First-principles data

According to PET-OMat-S (machine-learned potential), indium nitride in P-6m2 (WC-type before relaxation) (remark: doubtful: it includes the strain energy of another functional's geometry) has a formation energy from the elements of 0.58 eV/atom. Measurements on InN (P63mc) find a formation enthalpy of -4.8 kcal/mol, or -0.104 eV/atom (298 K).
According to DFT (PBE), CaFe4P2 in P42/mnm has a formation energy from the elements of -0.54 eV/atom.